{"formula": "α-quartz SiO2", "sg": "P3_221", "case": "Mg_Si-N_O complex, net charge +1, spin quantum number 1, approx. C1 local symmetry", "xc": "r2SCAN on HSE06 geometries", "spin population summed over all Mg atoms [electrons]": 0.00, "spin population summed over all N atoms [electrons]": 1.36, "spin population summed over all O atoms [electrons]": 0.58, "spin population summed over all Si atoms [electrons]": 0.06}
{"formula": "diamond cubic Si", "sg": "Fd-3m", "case": "Mg on Si's site, charge -1, spin 1/2, about C3v symmetry", "xc": "HSE06 hybrid DFT", "spin population summed over all Mg atoms [electrons]": 0.11, "spin population summed over all Si atoms [electrons]": 0.89}